{"formula": "DyLuPt₂Bi₂", "sg": "P4̄m2", "case": "1 + 1 superlattice", "xc": "DFT (PBE)", "mean density of states in a window of roughly ±0.4 eV centred on E_F [states/eV per atom]": 0.981, "DOS spin polarization near E_F [%]": -81.18, "max. atomic spin moment m_s [μ_B]": 4.625}
{"formula": "HgZnS₂", "sg": "P3m1", "xc": "PET-MAD-S 1.6+D3(BJ) (machine-learned potential)", "Hill shear modulus [GPa]": 19.77, "E_Hill [GPa]": 53.87, "elastic stiffness coefficient c11 [GPa]": 87.37, "elastic stiffness coefficient c12 [GPa]": 50.85, "elastic stiffness coefficient c13 [GPa]": 48.02, "elastic stiffness coefficient c33 [GPa]": 126.8}